Calculated properties

At the r2SCAN+U shifted to the HSE06 gap level, CaNiSi4O10 (P2) shows a lowest photon energy with direct absorption coefficient α_dir ≥ 1 μm⁻¹ of 4.27 eV, a calculated absorption threshold measured from the band-gap energy of 0.62 eV, a lowest photon energy with direct absorption coefficient α_dir ≥ 10 μm⁻¹ of 7.20 eV, an α_dir(589 nm) of 0.00 per μm and a limiting efficiency of a 0.5-micrometre-thick solar cell based on the direct absorption spectrum of 0.0 %.
At the HSE level, Ga2PoS4 (I4/m) shows a calculated bandgap of 2.5 eV.